Q: What does PBEsol+DMFT give for the (100) surface of TaFeSi (Pnma) (9.2 Å film) (remark: doubtful: the result may owe much to the strain of another method's geometry)?
A: The largest lasting moment of a d shell in the paramagnet is 1.048 μB, the largest instantaneous moment of a d shell is 1.991 μB and the mass enhancement of the quasiparticles is 1.642.

Q: What does PBEsol+DMFT give for Ti2BrI5 (Amm2)?
A: The largest lasting moment of a d shell in the paramagnet is 0.869 μB and the largest instantaneous moment of a d shell is 1.547 μB.

Q: What does PBEsol+DMFT give for MnRu2Sb (Fm-3m)?
A: The largest lasting moment of a d shell in the paramagnet is 3.695 μB and the largest instantaneous moment of a d shell is 3.831 μB.

Q: What does PBEsol+DMFT give for the Co_Ge[0] defect in Fe12CoGe3 (Pm-3m) (32-atom host supercell)?
A: The largest lasting moment of a d shell in the paramagnet is 2.189 μB and the largest instantaneous moment of a d shell is 2.514 μB.